Simulation summary

Task: estimate the DFT-PBEsol result for interstitial O in a bcc W Σ27 (1 -4 1)/(-11 -4 5) asymmetric GB with 35.4° misorientation (site 80 of 88, sorted from most to least stable with an ML potential, 0.78 solute atoms nm⁻²) (remark: not checked against measurements; it moved off that site as it relaxed).
Answer: solute segregation energy with respect to the most stable solute site in bulk W (negative for attraction) -0.94 eV